Calculated properties

- LiSr3Ru2O9 (P-3), Ca substituting for Sr (site 1 of 2), 1 in 9: vdW-DF2 (remark: doubtful: it includes the strain energy of another functional's geometry) substitutional energy 0.4 eV
- In1 Pt1 Zn1(110) surface (No. 216), film thickness 8.7 Å: TM (remark: doubtful: the k-mesh, or the interpolation on it, may be too coarse) near-Fermi-level density of states (DOS, window half-width ≈ 0.2 eV) 0.459 states/eV per atom
- Al5 Co2 Ni3 (No. 123), neutral vacancy on the Co sublattice (VCo), 40-atom supercell: GGA-PBEsol near-Fermi-level density of states (DOS, window half-width ≈ 0.4 eV) 0.511 states/eV per atom, spin polarization P close to the Fermi level 0.28 %, M_tot per cell 0.222 μ_B, highest spin magnetic moment among all atomic sites 0.097 μ_B
- Ga1 Mg1 Ni1 Ru1(110) surface (No. 216), film thickness 6.3 Å: GGA-PBEsol near-Fermi-level density of states (DOS, window half-width ≈ 0.2 eV) 0.912 states/eV per atom
- Ba1 Cu2 Ga5 (No. 71): GGA-PBEsol near-Fermi-level density of states (DOS, window half-width ≈ 0.4 eV) 0.319 states/eV per atom
- Mn1 O4 Rb1 (No. 62), Tc-on-Mn substitution (TcMn), 1/4 substitution: DFT-LDA (remark: doubtful: it includes the strain energy of another functional's geometry) substitutional energy -1.4 eV
- Hf2Ta2Se2Te5S (Cm): HSE (remark: doubtful: it includes the strain energy of another functional's geometry) enthalpy of mixing ΔH_mix from the Pm end members HfTaSeTe3 and HfTaSeS3 -16.76 meV atom⁻¹
- Ge4 S3 Se4 Sn3 (No. 8), Li-on-Ge substitution (LiGe) (site 2 of 4), 1/12 substitution: GGA-PBEsol substitutional energy -1.6 eV
- AgCuIn4 (Cccm), neutral Cu interstitial, 36-atom cell: r²SCAN greatest distance moved by any host atom 0.740 angstrom
- C2 Hf1 Ta2 (No. 71), neutral vacancy on the Ta sublattice (VTa), 35-atom supercell: DFT-LDA near-Fermi-level density of states (DOS, window half-width ≈ 0.4 eV) 0.356 states/eV per atom
- Bi1 Nb1 Zr2(110) surface (No. 123), film thickness 15.5 Å: vdW-DF-cx (remark: doubtful: it includes the strain energy of another functional's geometry) surface energy per unit area 1.5 J/m^2
- Ru(11-20) surface (No. 166), film thickness 6.7 Å: HSE (remark: doubtful: it includes the strain energy of another functional's geometry) surface energy per unit area 3.6 J/m^2
- Zr4Ti2Ni9 (Cm): BEEF-vdW near-Fermi-level density of states (DOS, window half-width ≈ 0.4 eV) 0.855 states/eV per atom
- Ag1 Au3 Ta6 (No. 38): SevenNet-l3i5 (machine-learned potential) polycrystalline transverse sound velocity 1.518 km/s, Debye temperature Θ_D from the average sound velocity 194.8 K
- Co2 Ni1 Si2 Ti1 (No. 11), neutral Co antisite on the Ni site (CoNi), 24-atom supercell: r²SCAN average outward displacement of the defect's nearest neighbors -0.018 angstrom, greatest distance moved by any host atom 0.032 angstrom
- MgIn2VO6 (R3), neutral O vacancy (4-fold site), 40-atom cell: r²SCAN (remark: doubtful: the cells may differ in a second way, such as a distortion that only some of them made, so their differences needn't come from the stated change) near-Fermi-level density of states (DOS, window half-width ≈ 0.4 eV) 0.072 states/eV per atom